Calculated properties

compound; functional; remark; result
gas-phase oxidative addition Rh(EtCp) + H2O → RhH(EtCp)(OH); ωB97M-V//ωB97X-D3(BJ); this method missed its lab check on activation energies; activation enthalpy at 298 K (from separated reactants, triplet path) 52.7 kJ/mol
the gas-phase protolysis RhCl(CO)2 + CH3C(O)OH → Rh(CH3C(O)O)(CO)2 + HCl; CCSD(T)//ωB97X-D3(BJ); "the same calculation in ωB97M-V missed its lab check on activation energies; its basis overbinds saddles with such heavy atoms, so the barrier is probably too low"; activation enthalpy at 298 K (from separated reactants, singlet path) -29.1 kJ/mol
gas-phase formation of Ti(CH₃O)₃Br and HBr from Ti(CH₃O)₂Br₂ and CH₃OH by protonolysis; PBE0-D3(BJ)//ωB97X-D3(BJ); "the same calculation in ωB97M-V missed its lab check on activation energies; the saddle lies below the separated products"; activation enthalpy at 298 K (from separated reactants, singlet path) -3.4 kJ/mol